Simulation summary

When Fe6Co3Ni in Amm2 is calculated with SOGGA (remark: doubtful: the cell and its end members may not have kept one structure), the mixing enthalpy with respect to Fmmm Fe3Co2 and Fmmm Fe3Ni2 is 24.71 meV/atom.